Si-I, Zn_Si–O_i pair, lowest-energy configuration for each charge state by DFT-HSE06 (remark: the pair may not be bound; a charge isn't stable at this strain) → transition level above the valence band top at a hydrostatic volume change of -1.5% (-1/-2) 0.968 eV, transition level above the valence band top at -2% biaxial strain in the (001) plane in the most favourable orientation (-1/-2) 0.969 eV, transition level above the valence band top at +2% biaxial strain in the (001) plane in the most favourable orientation (-1/-2) 0.857 eV, transition level above the valence band top at -1% strain under uniaxial stress along [110] in the most favourable orientation (-1/-2) 0.899 eV
clean (101) facet of anatase-phase TiO2, ordered monolayer of the carboxylic acid C9H18O2 (R-COOH → RCOO* + H*, R = octyl, H* on a surface anion) by optB88-vdW on rev-vdW-DF2 geometries (remark: not checked against measurements; a small difference, which magnifies errors; at one density or more, protons moved, so the layer isn't quite the equation's product) → reaction energy per added molecule (on going from 2.58 to 3.45 per nm², negative if favourable) -2.2 eV, reaction energy per added molecule (on going from 3.45 to 5.17 per nm², negative if favourable) -2.1 eV
ZrSi [Cmcm], Zr on Si's site by RPBE + dilute-defect thermodynamics (remark: not checked against measurements) → effective (Arrhenius) formation energy at 300 °C (stoichiometric crystal) 4.89 eV, effective (Arrhenius) formation energy at 300 °C (0.2 at.% excess Si) 7.77 eV, effective (Arrhenius) formation energy at 300 °C (0.2 at.% excess Zr) 0.69 eV
Σ13 (431)[-111] symmetric tilt grain boundary in rock-salt MgO by DFT-r2SCAN (remark: not checked against measurements) → work of separation to the crystal's plain, relaxed faces 2.85 J/m², work of cleaving the perfect crystal on the boundary's planes 5.31 J/m²
amorphous InGaZnO4 with 6.9 OH per nm², reaction O-W(NtBu)2(NMe2)* + H2O → O-W(NtBu)2(OH)* + HNMe2 (co-reactant's ligand exchange; following O-H* + W(NtBu)2(NMe2)2 → O-W(NtBu)2(NMe2)* + HNMe2; the grafted W is bonded to one O and one OH of the surface), 1.16 nm² cell by transition-state theory on HSE06-D3(BJ)//r2SCAN+rVV10 (remark: r2SCAN+rVV10 missed its lab check on barriers; a higher saddle may lie on the way; one patch of a glass that a learned potential made) → log10 of the rate constant of crossing the barrier in s⁻¹ (from the adsorbed state, 400 °C) 2.7
amorphous SiO2 with 4.1 OH per nm², carrying the product of O-H* + Ru(C6H6)(chd) → O-Ru(C6H6)(chd·H)*, reaction Ru(C6H6)(chd·H)* + H2 → RuH(C6H6)* + chd·H2, 1.45 nm² surface unit cell by HSE06-D3(BJ)//r2SCAN+rVV10 (remark: not checked against measurements; a lower path may exist; one patch of a glass that a learned potential made; the precursor's own reaction is doubtful; the reference surface relaxed to a lower form; the slab has a lower form) → activation barrier (from the adsorbed state) 1.19 eV, transition-state energy (relative to the separated reactants) 1.09 eV
CH3O adsorbed on Mo(321), 1.11 nm² surface supercell by r2SCAN+rVV10//rev-vdW-DF2 → mean formation energy per adsorbate (11.7 per nm², against CH4(g), H2O(g) and H2(g)) -0.05 eV
isolated neutral As–Hg atom pair, b = 0 trajectory on the lowest electronic state found, as a function of relative translational energy by scalar-relativistic CCSD(T) (remark: not checked against measurements) → distance of closest approach (at 1000 eV) 0.690 Å, distance of closest approach (at 3000 eV) 0.508 Å
Ta at the Σ5 (310)[001] symmetric tilt grain boundary in fcc Rh, boundary loaded with 1.09 solute atoms per nm² by RPBE (remark: the same calculation in r2SCAN missed its lab check) → segregation energy from its most stable site in bulk Rh (negative if bound) (most stable site) -0.20 eV
isolated neutral He–Cr atom pair, b = 0 trajectory on the lowest electronic state found, as a function of relative translational energy by scalar-relativistic PBE0 (remark: not checked against measurements) → distance of closest approach (at 1 eV) 1.654 Å, distance of closest approach (at 3 eV) 1.348 Å, distance of closest approach (at 10 eV) 1.053 Å, distance of closest approach (at 30 eV) 0.803 Å, distance of closest approach (at 100 eV) 0.543 Å, distance of closest approach (at 300 eV) 0.3661 Å
Si dangling bond (backed by three N) near the interface of SiO2 on Si3N4 (model 2), within non-crystalline Si3N4, 5.4 Å from interface no. 1 by TASK (remark: one site in one model; shallow levels aren't counted; the defect moves or rebonds away from this site) → stable charge with the Fermi level at the VBM of amorphous Si3N4 1 e, stable charge with the Fermi level at the CBM of amorphous Si3N4 -1 e
TiN (100), bare, reaction Ru(chd)(CO)3 → C9H7O3Ru* + H* (by C-H scission, on the surface's metal atoms; Ru(chd)(CO)3 = tricarbonyl(1,3-cyclohexadiene)ruthenium), 1.16 nm² surface unit cell by r2SCAN+rVV10 (remark: this method missed its lab check on barriers; a higher saddle may lie on the way) → activation barrier (from the adsorbed state) 1.26 eV, transition-state energy (relative to the separated reactants) -0.35 eV
hydrogen interstitial defect in amorphous In-Ga-Zn oxide of metal composition In:Ga:Zn = 2:1:3, 1-In environment, 4-site mean by DFT-HSE06 (remark: a learned potential made the glass; probably too shallow; leaves out levels buried in the valence band) → filled Kohn-Sham level of H relative to the conduction band minimum (charge -1) -1.77 eV
polar orthorhombic Hf0.5Zr0.5O2 (space group 29) with a cation-site C fraction of 12.5%, mechanically free, single Hf14Zr14C4O64 SQS, monodomain, long axis as 1, polarization as 3, sign of P taken from the fluorite reference by r2SCAN+rVV10 (remark: not checked against measurements; uncertain, as one strain is very soft) → piezoelectric constant d31 1.6 pm/V, piezoelectric constant d32 -4.3 pm/V, piezoelectric constant d15 -1.2 pm/V, piezoelectric constant d24 9.5 pm/V
elementary step CH2CHCH2* → CH2CHCH* + H* at the Al/Rh-terminated (110) surface of RhAl by harmonic transition-state theory on r2SCAN+rVV10//rev-vdW-DF2 (remark: the same calculation in rev-vdW-DF2 missed its lab check on barriers) → log10 of the forward rate constant in s⁻¹ (200 °C) 3.7, log10 of the forward rate constant in s⁻¹ (300 °C) 5.3, log10 of the forward rate constant in s⁻¹ (400 °C) 6.4, log10 of the backward rate constant in s⁻¹ (300 °C, per site at unit coverages) 7.9
an isolated pair of neutral Tc and Ba atoms, lowest electronic state found, head-on collision, by centre-of-mass energy by scalar-relativistic ωB97M-V (remark: not checked against measurements) → distance of closest approach (at 1000 eV) 0.715 Å, distance of closest approach (at 3000 eV) 0.516 Å
amorphous In-Ga-Zn oxide (In:Ga:Zn = 5:1:3), O atom (bonded to 3 In and 1 Zn; 3.73 Å from the defect) at an O vacancy (charge +2; the missing O was bonded to 4 In; nearest metals In at 2.1 Å, In at 2.4 Å, In at 2.5 Å, In at 2.6 Å and Zn at 3.7 Å) by LAK on r2SCAN geometries (remark: such values missed their lab check; a learned potential made the glass) → quadrupole coupling C_Q of ¹⁷O 2.64 MHz
rutile-type TiO2 with 1 Si substituted for Ti per 8 formula units, C2/m phase, (001) film, biaxial strain of -2% by DFT-PBEsol (remark: not checked against measurements) → calculated band gap 1.87 eV
perovskite SrTiO3, (111) film at +2% biaxial strain, space group Cc, pseudocubic axes a ≤ b ≤ c by DFT-PBEsol (remark: the same calculation in r2SCAN+rVV10 missed its lab check; functionals give different space groups; the cell is polar, so this may be a frozen ferroelectric's response; r2SCAN+rVV10 missed a lab check of how strain shifts anatase's soft mode; omits the quantum motion that keeps real SrTiO3 non-polar) → soft-mode frequency along a 36 cm-1, soft-mode frequency along b 43 cm-1, soft-mode frequency along c 43 cm-1, soft-mode share of the ionic permittivity along a 0.25, soft-mode share of the ionic permittivity along b 0.39, soft-mode share of the ionic permittivity along c 0.40
monoclinic HfO2 [P21/c], interstitial B, charge -2, spin 1/2, about C1 symmetry, nucleus: O with 4 Hf at 2.12 to 2.27 Å, 2.64 Å from the atom with the most spin by DFT-HSE06 (remark: this charge is never the stable one) → isotropic ¹⁷O hyperfine coupling a -42.8 MHz, axial ¹⁷O hyperfine coupling b (A∥ = a + 2b) -9.00 MHz, quadrupole coupling eQVzz/h of ¹⁷O 0.99 MHz, field-gradient asymmetry η 0.56, net spin on the atom (in its Voronoi cell) 0.072 electrons, net s spin on the atom (in its PAW sphere) 0.005 electrons
indium gallium oxide (amorphous, 1 In per 1 Ga), O atom (of a hydroxyl; neighbours In at 2.07 Å (which has 4 O), In at 2.18 Å (5 O); H at 0.981 Å; 0.98 Å from the defect) at interstitial H (charge +1; as a hydroxyl; nearest metals In at 2.6 Å, In at 2.7 Å, Ga at 2.8 Å, In at 2.8 Å and Ga at 2.9 Å) by HSE06 ΔSCF on r2SCAN geometries (remark: a learned potential made the glass; without the cell's charged background, about 0.2 eV higher per unit of positive charge) → core-level O 1s binding-energy shift (relative to its element's mean in the defect-free film) 1.34 eV
isolated neutral P–Xe atom pair, collision treated classically, repulsive wall only, lowest state found, as a function of relative translational energy by scalar-relativistic r2SCAN (remark: not checked against measurements) → momentum-transfer cross section (at 100 eV) 4.72 Å², momentum-transfer cross section (at 300 eV) 2.71 Å², momentum-transfer cross section (at 1000 eV) 1.34 Å², momentum-transfer cross section (at 3000 eV) 0.632 Å²
dissociation of adsorbed H2 into 2 H adatoms on Ru(0001) with C2H5 preadsorbed at 5.9 nm⁻², 1.02 nm² surface supercell by r2SCAN+rVV10//rev-vdW-DF2 (remark: not checked against measurements; a stray imaginary mode, so a lower structure may lie near; an adsorbed state may be short-lived) → reaction energy (each species adsorbed separately) -1.34 eV
clean RuAl(110) slab, surface Al atom (bonded to 6 Ru and 3 Al, and to Zn of the adsorbate; 0.1 Å below the adsorbate-free surface's top heavy atom; one of 2 alike) beside intact adsorbed ZnEt2, coverage = 1.00/nm2 by PBEsol ΔSCF on r2SCAN+rVV10 geometries (remark: its lab check passed, but had no case like this; at best metastable, as a reacted form is lower) → core-level Al 2p3/2 binding-energy shift (relative to the substrate's own line) 0.01 eV